Computed values

* Ni<sub>2</sub>ZrGe<sub>2</sub> (I4/mmm, No. 139): DFT-HSE06 calculated band gap 0.00 eV
* Ta<sub>4</sub>Mo<sub>3</sub> (I4/mmm, No. 139), neutral Va<sub>Mo</sub> defect (site 2 of 2), supercell size: 35 atoms: DFT-PBEsol density of states within about 0.4 eV of the Fermi level 0.861 states/eV per atom
* Rb<sub>2</sub>Cu<sub>2</sub>HfTe<sub>4</sub> (110) (C2/m, No. 12), t<sub>film</sub> = 11.9 Å: DFT-PBEsol ionization energy 4.14 eV
* BeCd<sub>4</sub>Te<sub>5</sub> (100) (Imm2, No. 44), t<sub>film</sub> = 6.7 Å: DFT-HSE06 ionization energy 5.79 eV